Simulation summary

We ran WC on the (11-20) surface of GeSiCSn (space group R3m) (9.4 Å film) (remark: doubtful: it includes the strain energy of another functional's geometry) and found that its surface energy is 1.2 J/m².
We ran PET-OMat-S (machine-learned potential) on the (11-20) surface plane of trigonal AlGaN2 (space group P3m1) (6.3 Å thin film) and found that its surface energy is 1.9 J/m².
We ran DFT-LDA on the (010) surface plane of monoclinic CdO2Zn (space group Cm) (8.5 Å thin film) (remark: doubtful: it includes the strain energy of another functional's geometry) and found that its surface energy is 1.2 J/m².
When the (110) surface plane of tetragonal CNZr2 (space group P4/mmm) (7.0 Å thin film) is calculated with PET-OMAD-S (machine-learned potential), the surface energy is 1.7 J/m².
When the (100) surface plane of monoclinic CoFeNi (space group C2/m) (11.9 Å thin film) is calculated with r2SCAN meta-GGA (remark: doubtful: it includes the strain energy of another functional's geometry), the surface energy is 2.0 J/m².
When the (100) surface plane of tetragonal AsBaNi2P (space group I4mm) (5.9 Å thin film) is calculated with PET-OMat-S (machine-learned potential), the surface energy is 0.7 J/m².
We ran rev-vdW-DF2 on the (001) surface plane of monoclinic KSbSe2 (space group P2/c) (12.5 Å thin film) (remark: doubtful: it includes the strain energy of another functional's geometry) and found that its surface energy is 0.2 J/m².
We ran DFT (PBE) on the (010) surface plane of C54 titanium disilicide (space group Fddd) (10.2 Å thin film) (remark: doubtful: it includes the strain energy of another functional's geometry) and found that its surface energy is 1.9 J/m².